gaseous MoO(Me-amd)⁻ (triplet, anion of: (N,N'-dimethylacetamidinato)oxomolybdenum) was studied in ωB97X-D3(BJ) (remark: a ground state's spin is unsure), where its Mo partial atomic charge (Hirshfeld) equals 0.00 e, its O partial atomic charge (Hirshfeld) equals -0.53 e, its Hirshfeld charge on the N,N'-dimethylacetamidinato ligand equals -0.47 e, its Hirshfeld spin on Mo equals 1.98, its Hirshfeld spin on O equals -0.02 and its Hirshfeld spin population on the N,N'-dimethylacetamidinato ligand equals 0.05.
Within ωB97X-D3(BJ), gaseous MoCl(OEt) (name: chloro(ethoxo)molybdenum) is found to have a Mo partial atomic charge (Hirshfeld) of 0.49 e, a Cl partial atomic charge (Hirshfeld) of -0.30 e, an ethoxide ligand charge (Hirshfeld) of -0.19 e, a Hirshfeld spin on Mo of 3.72, a Hirshfeld spin on Cl of 0.13 and an integrated Hirshfeld spin density on the ethoxo ligand of 0.15.
Within ωB97X-D3(BJ), gaseous MoMe2⁺ (quartet, cation of: dimethylmolybdenum) is found to have a Mo partial atomic charge (Hirshfeld) of 1.01 e, a Hirshfeld charge on each CH3 ligand of 0.00 e, a Hirshfeld spin on Mo of 2.90 and a Hirshfeld N_α − N_β for each methyl ligand of 0.05.
Within ωB97X-D3(BJ), gaseous MoCl5⁺ (singlet, cation of: molybdenum pentachloride) is found to have a Mo partial atomic charge (Hirshfeld) of 0.80 e, a least positive Hirshfeld charge at a single Cl center of 0.01 e and a most positive chlorine Hirshfeld atomic charge of 0.06 e.
Within ωB97X-D3(BJ), gaseous Mo(allyl)⁻ (quintet, anion of: (allyl)molybdenum) (remark: a ground state's spin is unsure) is found to have a Mo partial atomic charge (Hirshfeld) of -0.26 e, a Hirshfeld charge on the C3H5 (allyl) ligand of -0.74 e, a Hirshfeld spin on Mo of 3.90 and a Hirshfeld spin population on the allyl ligand of 0.10.
gaseous MoOBr4⁺ (doublet, rearranged, cation of: tetrabromooxomolybdenum) was studied in ωB97X-D3(BJ), where its Mo partial atomic charge (Hirshfeld) equals 0.74 e, its O partial atomic charge (Hirshfeld) equals -0.16 e, its least positive Hirshfeld charge at a single Br center equals 0.08 e, its most positive bromine Hirshfeld atomic charge equals 0.13 e, its Hirshfeld spin on Mo equals 0.01 and its Hirshfeld spin on O equals 0.00.
Within ωB97X-D3(BJ), gaseous MoMe(CO)3⁺ (singlet, cation of: tricarbonyl(methyl)molybdenum) is found to have a Mo partial atomic charge (Hirshfeld) of 0.66 e, a Hirshfeld partial charge on the methyl (Me) ligand of 0.10 e, a minimum Hirshfeld fragment charge of one carbonyl ligand of 0.05 e and a highest net charge on an individual carbonyl ligand from Hirshfeld population analysis of 0.09 e.
Within ωB97X-D3(BJ), gaseous MoO2(OH)2⁺ (doublet, cation of: dihydroxodioxomolybdenum) is found to have a Mo partial atomic charge (Hirshfeld) of 1.22 e, an algebraically smallest Hirshfeld (stockholder) charge on one oxygen atom bound solely to the central molybdenum of -0.16 e, a highest Hirshfeld (stockholder) charge on a single-atom oxygen ligand of the molybdenum center of -0.07 e, a partial charge per OH ligand by Hirshfeld partitioning of 0.01 e, a Hirshfeld spin on Mo of -0.07 and a lowest Hirshfeld spin population among terminal O ligands on the Mo center of 0.18.
gaseous MoCl6⁻ (doublet, anion of: molybdenum hexachloride) was studied in ωB97X-D3(BJ), where its Mo partial atomic charge (Hirshfeld) equals 0.61 e, its least positive Hirshfeld charge at a single Cl center equals -0.29 e, its most positive chlorine Hirshfeld atomic charge equals -0.26 e, its Hirshfeld spin on Mo equals 0.80, its least positive Hirshfeld spin population of any chlorine atom equals 0.02 and its highest Hirshfeld atomic spin density on any Cl atom equals 0.05.
Within ωB97X-D3(BJ), gaseous Mo(NtBu)Br⁺ (triplet, cation of: bromo(tert-butylimido)molybdenum) is found to have a Mo partial atomic charge (Hirshfeld) of 0.89 e, a Hirshfeld charge on the NtBu ligand of 0.17 e, a Br partial atomic charge (Hirshfeld) of -0.06 e, a Hirshfeld spin on Mo of 2.05, a tert-butylimido Hirshfeld spin population of -0.16 and a Hirshfeld spin on Br of 0.11.
gaseous MoOBr4 (name: tetrabromooxomolybdenum) was studied in ωB97X-D3(BJ), where its Mo partial atomic charge (Hirshfeld) equals 0.72 e, its O partial atomic charge (Hirshfeld) equals -0.21 e and its Hirshfeld charge on each Br atom equals -0.13 e.
gaseous MoHF2 (name: difluorohydridomolybdenum) was studied in ωB97X-D3(BJ), where its Mo partial atomic charge (Hirshfeld) equals 0.69 e, its H partial atomic charge (Hirshfeld) equals -0.14 e, its Hirshfeld charge on each F atom equals -0.27 e, its Hirshfeld spin on Mo equals 2.82, its Hirshfeld spin on H equals 0.01 and its per-atom F Hirshfeld spin population equals 0.08.